DFT results

| crystal | case | theory | remark | ⁷¹Ga quadrupole coupling C_Q (eQV_zz/h) [MHz] |
|---|---|---|---|---|
| a-InGaZnO₄ (cooling rate 270 K/ps) | Ga atom (bonded to 4 O at 1.83 to 1.88 Å), defect-free, quenched sample 4 | r2SCAN with semicore states | such values missed their lab check; a learned potential made the glass | -19.3 |
| Ga₂O₃ with an amorphous structure | Ga atom (bonded to 5 O at 1.81 to 2.10 Å), defect-free, quenched sample 3 | r2SCAN with semicore states | such values missed their lab check; a learned potential made the glass | -18.4 |
| a-In–Ga–Zn–O with cation ratio In:Ga:Zn = 3:1:2 | Ga atom (bonded to 4 O at 1.82 to 1.90 Å), defect-free, quenched sample 2 | HSE06 on r2SCAN geometries | such values missed their lab check; a learned potential made the glass | 10.5 |
| a-In–Ga–Zn–O with cation ratio In:Ga:Zn = 1:3:2 | Ga atom (bonded to 4 O at 1.82 to 1.86 Å) (the 3rd highest in coupling of 3 such), defect-free, quenched sample 7 | r2SCAN with semicore states | such values missed their lab check; a learned potential made the glass; the sign means little, as η is near 1 | -15.4 |